Compound, Symmetry, Functional, Result
CuP2O6, "Pbam, No. 55", r2SCAN, density 2.90 g/cc; energy above the lowest-energy combination of other phases 38 meV/atom; E_coh 5.01 eV/atom
Ba3Er2O6, Cmcm, HSE06, density 6.96 g/cc; energy above the lowest-energy combination of other phases 32 meV/atom
FeWN2, "P63/mmc, No. 194", r2SCAN, density 11.32 g/cc; energy above the lowest-energy combination of other phases -13 meV/atom; E_coh 5.96 eV/atom
RaAl2Te4, I422, r2SCAN+rVV10, density 5.13 g/cc; energy above the lowest-energy combination of other phases 7 meV/atom; E_coh 3.77 eV/atom
K2TiP2, P-4m2, r2SCAN, density 2.39 g/cc; energy above the lowest-energy combination of other phases 277 meV/atom; E_coh 3.19 eV/atom
Co3Se2, "P42/nnm, No. 134", r2SCAN, density 6.84 g/cc; energy above the lowest-energy combination of other phases 351 meV/atom; E_coh 3.74 eV/atom; electronic density of states at the Fermi level N(EF) 0.39 per eV per atom
ZnCoMn2F8, "Immm, No. 71", PBE, density 4.17 g/cc; energy above the lowest-energy combination of other phases 41 meV/atom; E_coh 4.10 eV/atom
Li2CaSiO4, "I-42m, No. 121", PBE, density 2.86 g/cc; energy above the lowest-energy combination of other phases -6 meV/atom; E_coh 5.45 eV/atom
CoNi2Be7, "P4/mmm, No. 123", r2SCAN, density 4.75 g/cc; E_coh 4.31 eV/atom; electronic density of states at the Fermi level N(EF) 0.265 per eV per atom
Ca2CoTeO6, "P21/c, No. 14", r2SCAN+rVV10, density 5.18 g/cc; energy above the lowest-energy combination of other phases 28 meV/atom; E_coh 5.11 eV/atom
Mn2Rh3Ge, I4/mmm, r2SCAN+rVV10, density 9.95 g/cc; energy above the lowest-energy combination of other phases -17 meV/atom; E_coh 5.32 eV/atom; electronic density of states at the Fermi level N(EF) 0.17 per eV per atom
RbTiH4, "P-4m2, No. 115", r2SCAN, density 2.68 g/cc; energy above the lowest-energy combination of other phases 221 meV/atom; E_coh 2.60 eV/atom